| crystal | symmetry | method | remark | enthalpy of mixing ΔH_mix from the P3m1 end members Ru₂Co₅Ge₂Si₂ and Ru₂Pt₅Ge₂Si₂ [meV atom⁻¹] |
|---|---|---|---|---|
| Ru₂Co₂Pt₃Ge₂Si₂ | P3m1 | MS2 | doubtful: it includes the strain energy of another functional's geometry | -26.32 |